Zr3ZnC2 in P63/mmc / r2SCAN meta-GGA / spectral reflectance R(λ) at 450 nm 43 % / spectral reflectance R(λ) at 550 nm 35 % / spectral reflectance R(λ) at 633 nm 36 % / spectral reflectance R(λ) at 650 nm 40 %
ZnGaAl<sub>2</sub> in P4/mmm, tetragonal / r2SCAN meta-GGA / spectral reflectance R(λ) at 450 nm 90 % / spectral reflectance R(λ) at 550 nm 90 % / spectral reflectance R(λ) at 633 nm 89 % / spectral reflectance R(λ) at 650 nm 88 %
Cu4Au4Ga in I4/mmm / r2SCAN meta-GGA / spectral reflectance R(λ) at 450 nm 55 % / spectral reflectance R(λ) at 550 nm 64 % / spectral reflectance R(λ) at 633 nm 79 % / spectral reflectance R(λ) at 650 nm 82 %
Ca6Si2ON in Fm-3m / r2SCAN meta-GGA / spectral reflectance R(λ) at 450 nm 30 % / spectral reflectance R(λ) at 550 nm 27 % / spectral reflectance R(λ) at 633 nm 23 % / spectral reflectance R(λ) at 650 nm 22 %
Sr5Au3 in I4/mcm / r2SCAN meta-GGA / spectral reflectance R(λ) at 450 nm 67 % / spectral reflectance R(λ) at 550 nm 71 % / spectral reflectance R(λ) at 633 nm 71 % / spectral reflectance R(λ) at 650 nm 71 %
Ca2PdCu3Ga4 in P-4m2 / r2SCAN meta-GGA / spectral reflectance R(λ) at 450 nm 67 % / spectral reflectance R(λ) at 550 nm 76 % / spectral reflectance R(λ) at 633 nm 76 % / spectral reflectance R(λ) at 650 nm 76 %
HfTiRh in P4/nmm / r2SCAN meta-GGA / spectral reflectance R(λ) at 450 nm 47 % / spectral reflectance R(λ) at 550 nm 63 % / spectral reflectance R(λ) at 633 nm 60 % / spectral reflectance R(λ) at 650 nm 60 %
InSnSbSe in R3m, rhombohedral / r2SCAN+rVV10 / spectral reflectance R(λ) at 450 nm 52 % / spectral reflectance R(λ) at 550 nm 50 % / spectral reflectance R(λ) at 633 nm 43 % / spectral reflectance R(λ) at 650 nm 42 %